Simulation summary

GGA-PBEsol run on rhombohedral Sn₂Si₃CGe₄ in R3m finished: D(E) averaged from about 0.2 eV below to about 0.2 eV above EF = 0.138 states/eV per atom